PBEsol ΔSCF on r2SCAN+rVV10 geometries run on clean monoclinic HfO2(-111) slab, surface Hf atom (bonded to 6 O, and to N of the adsorbate; 0.8 Å below the adsorbate-free surface's top heavy atom; one of 2 alike) beside intact adsorbed ZrCp(NMe2)3, coverage 0.76 per nm² (remark: its lab check passed, but had no case like this; its calibration, in a metal, may not carry over; less sure for a transition metal in a compound) finished: EB(Hf 4f7/2) (adsorbate-free surface E_vac = 0, calibrated to one experimental line) = 21.02 eV